## TiWCoPt (Pmmm), Ta substituting for Ti, 1 in 8
optB88-vdW results
DOS near E$_F$ (about ±0.4 eV): 0.862 states/eV per atom

## D022 VAl$_3$ (#139), Sb$_{Al}$ (site 2 of 2), 1 in 27
HSE results
remark: doubtful: the average over energy may be far from the value at the Fermi level itself, and can even change the other way
DOS near E$_F$ (about ±0.4 eV): 0.191 states/eV per atom

## PdAg3 (P63/mmc), neutral Pd-on-Ag antisite, 24-atom cell
HLE17 results
remark: doubtful
DOS near E$_F$ (about ±0.4 eV): 0.258 states/eV per atom

## TiAg4Al (Cmmm)
GGA-PBEsol results
DOS near E$_F$ (about ±0.4 eV): 0.443 states/eV per atom

## V$_8$Zn (#139), B$_{i}$ (q = 0), 27-atom cell
SOGGA11 results
DOS near E$_F$ (about ±0.4 eV): 1.202 states/eV per atom

## Ru2NiCu (P2/m), Pd substituting for Ni, 1 in 8
HSE results
DOS near E$_F$ (about ±0.4 eV): 0.844 states/eV per atom

## Nb6WC2N5 (P1), neutral N vacancy (site 3 of 5), 28-atom cell
BEEF-vdW results
DOS near E$_F$ (about ±0.4 eV): 0.298 states/eV per atom

## Sr$_2$Pd$_3$CuZn$_4$ (#115)
optB88-vdW results
DOS near E$_F$ (about ±0.4 eV): 0.369 states/eV per atom

## Ni6In2SnSb (Pmm2), neutral Ni vacancy (next to 2 In, 6 Ni, 2 Sb and 1 Sn), 30-atom cell
LDA results
DOS near E$_F$ (about ±0.4 eV): 0.624 states/eV per atom

## MgCu$_2$ (#194)
rev-vdW-DF2 results
DOS near E$_F$ (about ±0.4 eV): 0.366 states/eV per atom

## MgAu$_6$Ag (#187)
HSE results
DOS near E$_F$ (about ±0.4 eV): 0.250 states/eV per atom

## HfNbPtS$_6$ (#156), Li$_{i}$ (q = 0), 36-atom cell
r2SCAN+D3(BJ)-ATM+SOC results
DOS near E$_F$ (about ±0.4 eV): 0.271 states/eV per atom

## Pd2Sn (Pnma), Mo substituting for Sn, 1 in 8
r²SCAN results
DOS near E$_F$ (about ±0.4 eV): 0.505 states/eV per atom

## Ti$_2$Ni$_2$Ga (#127), Ga$_{Ti}$ (q = 0), 30-atom cell
AM05 results
DOS near E$_F$ (about ±0.4 eV): 0.693 states/eV per atom

## CaHf$_3$N$_4$ (#194), Na$_{Ca}$, 1 in 6
HSE results
remark: doubtful: the cells may differ in a second way, such as a distortion that only some of them made, so their differences needn't come from the stated change
DOS near E$_F$ (about ±0.4 eV): 0.174 states/eV per atom

## Co$_5$NiGa$_6$ (#65)
HSE results
DOS near E$_F$ (about ±0.4 eV): 0.299 states/eV per atom
spin polarization around the Fermi energy: -16.84 %
largest on-site spin moment: 1.283 Bohr magnetons